Computed values

formula, system, functional, remark, result
α-cristobalite SiO2(101) with 4.9 Q³ silanols/nm², "surface O atom (bonded to H and Si, and to B of the adsorbate; donating an H bond to O; level with the adsorbate-free surface's top heavy atom) beside intact adsorbed BH3, θ = 0.61 nm⁻²", HSE06 ΔSCF on r²SCAN+rVV10 geometries, "its lab check passed, but had no case like this", oxygen 1s ionisation energy referred to the adsorbate-free surface's vacuum level after calibration against a single measured line 539.86 eV; O 1s core-level shift with respect to the substrate line 1.91 eV
TiN(100) (clean surface), "O atom (in MoO2; bonded to Mo, and to Ti of the surface; one of 2 alike) of the adsorbed product of the step MoO2Cl* → MoO2* + Cl* (earlier: MoO2Cl2 dissociates at its bond to Cl), θ = 0.86 nm⁻²", PBEsol ΔSCF on r²SCAN+rVV10 geometries, "its lab check passed, but had no case like this; the product may have lower forms", Fermi-referenced O 1s XPS binding energy calibrated to a single measured peak 529.87 eV
"H/Si(111) (1 ML, one H on each top Si)", "O atom (in C5H9O2; bonded to H and C; donating an H bond to O) of reacted acetylacetone (enol) (turned into C5H9O2 (with H from the slab, on Si)), θ = 0.87 nm⁻²", r²SCAN ΔSCF on r²SCAN+rVV10 geometries, other products may be lower, oxygen 1s ionisation energy referred to the adsorbate-free surface's vacuum level after calibration against a single measured line 537.38 eV
"bare, unpassivated (0001) surface of the α polymorph of Al2O3", "surface O atom (bonded to 3 Al, and to O of the adsorbate; 0.2 Å below the adsorbate-free surface's top heavy atom) beside adsorbed atomic O, θ = 0.73 nm⁻²", HSE06 ΔSCF on r²SCAN+rVV10 geometries, "less sure, as electrons probably drifted into a level that the hole pulls down", oxygen 1s ionisation energy referred to the adsorbate-free surface's vacuum level after calibration against a single measured line 537.80 eV; O 1s core-level shift with respect to the substrate line 2.56 eV
clean amorphous InGaZnO4, "surface O atom (bonded to 2 Ga, and to Si of the adsorbate; 0.2 Å below the adsorbate-free surface's top heavy atom) beside intact adsorbed Si(OEt)4, θ = 0.86 nm⁻²", PBEsol ΔSCF on r²SCAN+rVV10 geometries, "its lab check passed, but had no case like this; one small patch, and a learned potential made the glass; at best metastable, as a reacted form is lower", oxygen 1s ionisation energy referred to the adsorbate-free surface's vacuum level after calibration against a single measured line 537.05 eV; O 1s core-level shift with respect to the substrate line 0.96 eV
"metal-insulator-metal stack (amorphous HfO2, TiN(001) electrodes, O excess of 5.2 atoms/nm²)", O atom (bonded to 2 Ti at 1.94 to 2.00 Å and 2 Hf at 2.54 to 2.56 Å; 1.9 Å into the amorphous HfO2 from the electrode's outer plane) in a stack, PBEsol ΔSCF on r²SCAN geometries, "atoms' shifts narrowly missed their lab check; one small model of the interface; the stack has a lower, rebuilt form; the oxide's binding energies are probably too high", "XPS binding energy of O 1s with respect to the Fermi level, calibrated to a single experimental line 529.58 eV"
clean m-HfO2(-111), "O atom (bonded to C; 5.3 Å above the adsorbate-free surface's top heavy atom) of intact adsorbed Mo(CO)6, θ = 0.76 nm⁻²", HSE06 ΔSCF on r²SCAN+rVV10 geometries, "its lab check passed, but had no case like this", oxygen 1s ionisation energy referred to the adsorbate-free surface's vacuum level after calibration against a single measured line 537.92 eV; O 1s core-level shift with respect to the substrate line 2.44 eV
clean m-ZrO2(-111), "surface O atom (bonded to 2 Zr, and to Zr of the adsorbate; 0.1 Å above the adsorbate-free surface's top heavy atom) beside reacted Zr(NMe2)4 (split into C6H18N3Zr (on O and Zr) and C2H6N (on Zr)), θ = 0.75 nm⁻²", r²SCAN ΔSCF on r²SCAN+rVV10 geometries, "its lab check passed, but had no case like this; other products may be lower", "oxygen 1s ionisation energy referred to the adsorbate-free surface's vacuum level after calibration against a single measured line 534.99 eV; O 1s core-level shift with respect to the substrate line -0.16 eV; O 1s core-level shift excluding final-state screening, relative to the same line of the substrate -0.23 eV; final-state contribution to the O 1s core-level shift relative to the substrate peak 0.07 eV"
adsorbate-free Ru (0001) facet, "O atom (bonded to C, and to Ru of the surface; one of 3 alike) of intact adsorbed W(CO)6, θ = 0.99 nm⁻²", PBEsol ΔSCF on r²SCAN+rVV10 geometries, "its lab check passed, but had no case like this; at best metastable, as a reacted form is lower", Fermi-referenced O 1s XPS binding energy calibrated to a single measured peak 530.96 eV
bare Co(0001), "O atom (bonded to H and C) of intact adsorbed HCOOH, coverage 1.19 per nm²", RPBE ΔSCF on r²SCAN+rVV10 geometries, -, Fermi-referenced O 1s XPS binding energy calibrated to a single measured peak 533.29 eV
"Hf0.5Zr0.5O2 (orthorhombic, (100) orientation) on Al2O3 (amorphous)", mean line of the regular O atoms inside the amorphous Al2O3 in a stack, HSE06 ΔSCF, one small model of the interface; the alloy is an ordered stand-in; includes this model's interface dipole, "core-level O 1s binding energy (from the valence band maximum of orthorhombic Hf0.5Zr0.5O2, calibrated to one measured line) 528.12 eV"
GaN(0001) surface with 3/4 of the topmost Ga atoms terminated by OH and the remaining 1/4 by H2O, "O atom (in ClMoO2; bonded to Mo; accepting an H bond from O; one of 2 alike) of the adsorbed product of the step O-H* + MoO2Cl2 → O-MoO2Cl* + HCl, θ = 0.95 nm⁻²", r²SCAN ΔSCF on r²SCAN+rVV10 geometries, "its lab check passed, but had no case like this; the slab has an unscreened polarization field; the surface is metastable, as it has a lower form; the slab's own field lowers the top's lines by roughly 0.2 eV against the substrate's; the product may have lower forms", oxygen 1s ionisation energy referred to the adsorbate-free surface's vacuum level after calibration against a single measured line 534.97 eV